Calculated properties

* RuMn₃Zr₂ in P6₃/mmc, No. 194: r2SCAN EFG Vzz (Zr) -2.47 ×10²¹ V/m², η of the EFG at Zr 0.17, Zr quadrupolar coupling magnitude 10.5 MHz, highest nuclear quadrupole resonance frequency of zirconium 3.14 MHz, EFG Vzz (Mn) 2.34 ×10²¹ V/m², η of the EFG at Mn 0.56